1. Mg5In6Al (space group Immm): HSE06 mean density of states in a window of roughly ±0.4 eV centred on EF 0.357 states/eV per atom
2. Ti3TaPt2Al6 (space group Imm2), neutral Al-site vacancy (site 2 of 6), 24 atoms/cell: r²SCAN (remark: doubtful: the average over energy may be far from the value at the Fermi level itself, and can even change the other way) mean density of states in a window of roughly ±0.4 eV centred on EF 0.652 states/eV per atom
3. ZrRuPdGa (space group I-4m2): v2-sregTM mean density of states in a window of roughly ±0.2 eV centred on EF 0.300 states/eV per atom, mean Fermi velocity ⟨vF⟩ 6.291 10⁵ m/s
4. CaCu4Zn4 (space group I4/m), (100) surface plane, 8.2 Å thick layer: HSE06 (remark: doubtful: the cells may differ in a second way, such as a distortion that only some of them made, so their differences needn't come from the stated change) vacuum work function 3.68 eV
5. YAuSi (space group P-6m2), (11-20) surface plane, 8.5 Å thick layer: LDA mean density of states in a window of roughly ±0.2 eV centred on EF 0.492 states/eV per atom
6. AgSnSiP3 (space group P1): PET-OMAD-S (machine-learned potential) V/N 21.5 A^3/atom
7. SrCuNiP2 (space group I-4m2), (100) surface, 10.0 Å film: r²SCAN γ_surf 1.06 J/m2
8. TiBiSe2 (space group P-6m2): PBEsol ΔHf -0.82 eV/atom
9. Ba3Tm2O5Cl2 (space group I4/mmm): r²SCAN theoretical gap between the highest occupied and lowest unoccupied levels 1.468 eV
10. MgHf2In3 (space group P4/mmm), (110) surface plane, 6.6 Å thick layer: vdW-DF3-opt1 (remark: doubtful: it includes the strain energy of another functional's geometry) γ_surf 1.24 J/m2
11. MnRh5Cu2 (space group I4/mmm), (100) surface plane, 5.6 Å thick layer: PBEsol mean density of states in a window of roughly ±0.2 eV centred on EF 1.420 states/eV per atom, degree of spin polarisation around EF 23.36 %, maximum site-projected spin moment 3.443 μ_B
12. PbSnSe2 (space group R-3m), Br substituting for Se (next to 6 Pb), 1 in 16: LDA substitution energy -0.19 eV
13. LaRhP (space group I41md), Cl substituting for P, 1 in 10: SevenNet-0 (machine-learned potential) substitution energy 0.90 eV
14. Ra2ZrO4 (space group I4/mmm), (100) surface plane, 10.5 Å thick layer: HISS theoretical Eg^dir 3.970 eV
15. TaNb4Si3 (space group I4/mcm), (100) surface plane, 10.0 Å thick layer: BEEF-vdW (remark: doubtful: it includes the strain energy of another functional's geometry) γ_surf 2.68 J/m2
16. Pt3ZnSb2 (space group Cmcm): optB88-vdW (remark: doubtful: it includes the strain energy of another functional's geometry) ΔHf -0.28 eV/atom